Simulation summary

## amorphous SiO<sub>2</sub> slab bearing 4.1 OH per square nanometer of surface, those unreacted O-H bonds that were held in place (2 per cell) around the step O-H* + O-SiMe2(NMe2)* → (O)2SiMe2* + HNMe2 (earlier: SiMe2(NMe2)2 binds at O-H and loses NMe2 as HNMe2), 1.5 nm² cell
finite-field PBEsol results
remark: not checked against measurements; one small patch, and a learned potential made the glass; the product may have lower forms; each bond is taken as a local mode
ΣI_IR of their stretches (after the step, E ∥ surface normal): 35 km/mol

## Si0.5Ge0.5(100)-(2×1), with one H on each dimer atom, those unreacted Ge-H bonds that were held in place (2 per cell) around the step Si-H* + Hf(NMe2)4 → Si-Hf(NMe2)3* + HNMe2, 1.2 nm² cell
finite-field PBEsol results
remark: not checked against measurements; one random arrangement of the alloy; each bond is taken as a local mode
total integrated IR intensity of their stretching bands before the step (out-of-plane polarization): 49 km/mol